{"formula": "Sc₆Sn₂SiTe₃", "sg": "C2/m", "case": "at 0.5 GPa", "xc": "DFT-PBEsol", "volume [Å³/atom]": 23.6}
{"formula": "BaSr3SbBr5", "sg": "Imm2", "xc": "DFT-PBEsol", "volume [Å³/atom]": 36.2}
{"formula": "LaLu3S4F4", "sg": "Imm2", "xc": "SevenNet-0 (machine-learned potential)", "volume [Å³/atom]": 16.9}
{"formula": "Sc₄SiSe₃", "sg": "I4/mmm", "case": "uniaxially strained by +1% along [100]", "xc": "DFT-PBEsol", "volume [Å³/atom]": 19.8}
{"formula": "LaAuMn₂", "sg": "R3m", "xc": "DFT-HSE06", "remark": "not the ground state", "volume [Å³/atom]": 24.1}
{"formula": "Ba₂CoAgC", "sg": "P4/mmm", "case": "at 6 GPa", "xc": "MACE-MPA-0 (machine-learned potential)", "volume [Å³/atom]": 22.8}
{"formula": "In₄GeS₃", "sg": "I4/mmm", "case": "uniaxially strained by +1% along [100]", "xc": "DFT-PBEsol", "volume [Å³/atom]": 21.7}
{"formula": "Ru₃Pt₂Ni", "sg": "P4/mmm", "case": "(100)-plane biaxial strain: -0.75%", "xc": "mBEEF", "volume [Å³/atom]": 13.1}
{"formula": "SrMg2InGa", "sg": "Fmm2", "xc": "DFT-PBEsol", "volume [Å³/atom]": 25.4}
{"formula": "InGa₂AlAs₄", "sg": "Pmm2", "case": "(001)-plane biaxial strain: -1.6%", "xc": "DFT-HSE06", "volume [Å³/atom]": 23.8}
{"formula": "Ga₂Sb₄N₃As₃", "sg": "Pmm2", "xc": "PET-OMAD-S (machine-learned potential)", "volume [Å³/atom]": 19.7}
{"formula": "CuGa₂Te₄", "sg": "P4̄2m", "xc": "PET-OMat-S (machine-learned potential)", "volume [Å³/atom]": 30.2}